Computed values

Ti3RhPt2 [P4/mmm], (110) surface, 8.0 Å thick film; HISS; calculated band gap Eg 0.00 eV
CoPt2Ni4, (100)-oriented slab, film thickness ~8 Å, plane indexed on the ordered lattice, Fe replacing the outermost Pt atoms; HSE; D(E) averaged from about 0.2 eV below to about 0.2 eV above EF 0.300 states/eV per atom; spin polarization around the Fermi energy -25.67 %; maximum local spin moment 3.375 μ_B